Simulation summary

| Compound | Space group | Case | Functional | Remark | Spin population summed over all Sc atoms [electrons] | Spin population summed over all Si atoms [electrons] |
|---|---|---|---|---|---|---|
| diamond cubic Si | Fd-3m | interstitial Sc, charge +1, spin 1, about C3v symmetry | PBEsol on HSE06 geometries | the ground state is unsure | 0.37 | 1.63 |